Calculated properties

According to r2SCAN ΔSCF, B(Ge)-Sb(Si) in zincblende SiGe (an ordered alloy, charge 0, atom: Sb with 1 B at 2.33 Å and 3 Ge at 2.64 Å, part of the defect) (remark: such values missed their lab check, which had only other elements; one k-point can split like atoms by about 0.3 eV) has a ΔE_B(Sb 3d) relative to Sb_Si (q = +1) of -0.29 eV, an initial-state term of ΔE_B(Sb 3d) (reference: Sb on the Si site, defect charge +1) of -0.30 eV and a final-state contribution to the Sb 3d core-level shift relative to Sb on the Si site in charge state +1 of 0.01 eV. At the r2SCAN ΔSCF level, Sb(Ge)-F(i) in diamond-cubic Ge (at the measured lattice, charge 0, atom: Sb with 1 F at 2.31 Å and 4 Ge at 2.62 to 2.63 Å, part of the defect) (remark: such values missed their lab check, which had only other elements; one k-point can split like atoms by about 0.3 eV) shows a ΔE_B(Sb 3d) relative to Sb_Ge (q = +1) of -0.28 eV, an initial-state term of ΔE_B(Sb 3d) (reference: Sb on the Ge site, defect charge +1) of -0.31 eV and a final-state contribution to the Sb 3d core-level shift relative to Sb on the Ge site in charge state +1 of 0.03 eV.